DFT results

* MoP(10-11) on top of In(101): r2SCAN+rVV10 interface separation energy 2.33 J m⁻², shortest interatomic distance across the interface 2.77 Å, V_CPD 0.28 eV
* Pt3Ir/HfO2: r²SCAN (remark: a learned potential made the glass) Φ_m of the separated electrode 5.299 eV, ideal work of separation with unrelaxed surfaces 1.527 J m⁻²
* Pmmn CuTe(001) on Ibam SiS2(010): r2SCAN+rVV10 shortest interatomic distance across the interface 3.74 Å, interface dipole -0.03 eV
* NiSi–Si(110) interface, with Pd segregated at the interface: r²SCAN γ_int 0.95 J m⁻²
* junction between Ba0.5Ca0.5Sn0.5Ti0.5O3 and LaxY1−xScO3 (x = 0.5), strained to SrHf0.25Ti0.75O3 (001): a dielectric-dependent hybrid+SOC band offset VBM(Ba0.5Ca0.5Sn0.5Ti0.5O3) − VBM(La0.5Y0.5ScO3) -0.485 eV, computed band gap of Ba0.5Ca0.5Sn0.5Ti0.5O3 5.040 eV, computed band gap of La0.5Y0.5ScO3 6.351 eV
* MoB–InP(001) interface: r2SCAN with HSE06 band edges (remark: this method failed its lab check) n-type barrier height 0.34 eV, p-type barrier height 1.00 eV
* RuGa–Ge(001) interface: r2SCAN with HSE06 band edges (remark: this method failed its lab check) n-type barrier height 0.67 eV, p-type barrier height -0.01 eV
* LaCuOSe(100) covered by PbS(100): r2SCAN+rVV10 with HSE06 band edges band offset VBM(PbS) − VBM(LaCuOSe) 0.42 eV
* Nb(110)–TiC(110) interface: r2SCAN+rVV10 film–substrate separation 1.23 Å
* Pbam Ca2SnO4(101) on F-43m GaP(110): r2SCAN+rVV10 interface separation energy 1.02 J m⁻², shortest interatomic distance across the interface 1.89 Å, interface dipole -1.57 eV
* junction between β-Al1.25In0.25Ga0.5O3 and β-Al0.5In0.25Ga1.25O3, strained to β-Al0.75Ga1.25O3 (001): a dielectric-dependent hybrid+SOC (remark: this method failed a lab check: barrier for holes) band offset VBM(β-Al1.25In0.25Ga0.5O3) − VBM(β-Al0.5In0.25Ga1.25O3) -0.263 eV
* Ba(110)–Ta2Si(112) interface: r2SCAN+rVV10 work of interfacial separation per unit area 1.97 J m⁻², wetting angle 0 °, film–substrate separation 2.33 Å
* P segregated at the SiO2/Si(111) interface on the Si site, graded interface model, 1.95×10¹⁴ cm⁻²: HSE06 (remark: a nearly equal site gives another shift; energies inside the oxide are probably several eV too high; an idealized interface; this method failed its lab check) relative energy E_rel on an interior Si lattice site (main interface site taken as zero) 0.09 eV, energy for Si-site substitution in the third atomic layer of Si with respect to the main interfacial site 0.02 eV, energy for Si-site substitution in the second atomic layer of Si with respect to the main interfacial site 0.00 eV, energy at the Si site in bulk SiO2 relative to the main interface site 4.28 eV
* CaHI(001) on top of BaMg2As2(0001): r2SCAN+rVV10 interface separation energy 0.28 J m⁻², shortest interatomic distance across the interface 3.16 Å, interface dipole -0.53 eV
* Au(001)–N-terminated Ta2N(11−21) interface: r2SCAN+rVV10 work of interfacial separation per unit area 1.92 J m⁻², interfacial work of adhesion (bounded above by 2γ of the metal) 1.92 J m⁻², wetting angle 68 °, film–substrate separation 1.73 Å
* Al0.875Ga0.125As0.0625P0.9375/GaP on Al0.5625Ga0.4375P(001): HSE06+SOC band offset CBM(GaP) − CBM(Al0.875Ga0.125As0.0625P0.9375) 0.486 eV, band offset VBM(Al0.875Ga0.125As0.0625P0.9375) − VBM(GaP) -0.480 eV, computed band gap of Al0.875Ga0.125As0.0625P0.9375 2.170 eV, computed band gap of GaP 2.176 eV